PBEsol (partly with r2SCAN force constants) + T-matrix and Boltzmann transport predicts that interstitial boron in 4H-SiC (4H polytype, charge +1, no free-carrier scattering, 1e20 defects/cm³) (remark: the same calculation in r2SCAN missed its lab check on dopants that give free carriers; the defect's scattering is probably a little low; from a small supercell, whose images affect the defect strongly) has an average phonon-defect scattering rate at 2 THz of 0.074 ns⁻¹, an average phonon-defect scattering rate at 3 THz of 0.47 ns⁻¹, an average phonon-defect scattering rate at 4 THz of 2.1 ns⁻¹, an average phonon-defect scattering rate at 6 THz of 54 ns⁻¹, an average phonon-defect scattering rate at 8 THz of 100 ns⁻¹ and an average phonon-defect scattering rate at 12 THz of 100 ns⁻¹.
PBEsol (partly with r2SCAN force constants) + T-matrix and Boltzmann transport gives rhenium at a substitutional site in cubic diamond (C) (charge -1, no free-carrier scattering, 1e20 defects/cm³) (remark: the same calculation in r2SCAN missed its lab check on dopants that give free carriers; from a small supercell, whose images affect the defect strongly) an average phonon-defect scattering rate at 4 THz of 170 ns⁻¹, an average phonon-defect scattering rate at 6 THz of 130 ns⁻¹, an average phonon-defect scattering rate at 8 THz of 47 ns⁻¹, an average phonon-defect scattering rate at 12 THz of 54 ns⁻¹, an average phonon-defect scattering rate at 16 THz of 140 ns⁻¹ and an average phonon-defect scattering rate at 24 THz of 120 ns⁻¹.